{"compound": "FeCoNi2", "space_group": "I-4m2", "method": "DFT (PBE)", "volume [Å^3/atom]": 11.1}
{"compound": "Zn4S3Te", "space_group": "Cm", "system": "at 6 GPa", "method": "DFT (PBE)", "volume [Å^3/atom]": 20.6}
{"compound": "Cd2SnGeO6", "space_group": "R3, no. 146", "system": "biaxially strained by +1.6% in the (0001) plane", "method": "DFT (PBE)", "volume [Å^3/atom]": 13.0}
{"compound": "CoAu2Ag", "space_group": "C2/m, no. 12", "system": "under uniaxial strain of -0.8% in the [100] direction", "method": "PET-OMat-S (machine-learned potential)", "volume [Å^3/atom]": 16.4}